We ran HSE06 hybrid DFT on a cobalt interstitial in sapphire (Al₂O₃) (charge +1, spin 1, about S6 symmetry, nucleus: Co with 6 O at 2.05 Å and 2 Al at 2.18 Å, part of the defect and with the most spin) (remark: transition-metal guests' couplings missed their lab check; the orbital term is left out, and may be large) and found that its principal ⁵⁹Co hyperfine value (smallest in size) is -166 MHz, its principal ⁵⁹Co hyperfine value (middle in size) is -166 MHz, its principal ⁵⁹Co hyperfine value (largest in size) is -235 MHz and its core-polarization part of the isotropic ⁵⁹Co hyperfine coupling is -225 MHz.
When substitutional cobalt on the hafnium site in zircon-type HfSiO₄ (charge -1, spin 2, about C2v symmetry, nucleus: Co with 6 O at 2.03 to 2.12 Å, part of the defect and with the most spin) is calculated with HSE06 hybrid DFT (remark: transition-metal guests' couplings missed their lab check; the orbital term is left out, and may be large), the principal ⁵⁹Co hyperfine value (smallest in size) is -76.1 MHz, the principal ⁵⁹Co hyperfine value (middle in size) is -213 MHz, the principal ⁵⁹Co hyperfine value (largest in size) is -224 MHz and the core-polarization part of the isotropic ⁵⁹Co hyperfine coupling is -215 MHz.